DFT results

| crystal | symmetry | method | maximum longitudinal piezoelectric coefficient e_33* [C/m²] | highest longitudinal piezoelectric charge constant d [pC/N] | largest shear piezoelectric modulus d [pC/N] | absolute value of the hydrostatic piezoelectric modulus d_h [pC/N] | largest longitudinal open-circuit electric field per unit uniaxial stress [mV m/N] | largest squared thickness coupling factor [%] |
|---|---|---|---|---|---|---|---|---|
| CrCuS2 | R3m | r²SCAN and PBEsol+U | 0.33 | 1.9 | 3.6 | 0.7 | 12.8 | 0.3 |
| MgZnS2 | P-4m2 | r²SCAN | 0.27 | 3.6 | 6.9 | 0.0 | 53.3 | 0.9 |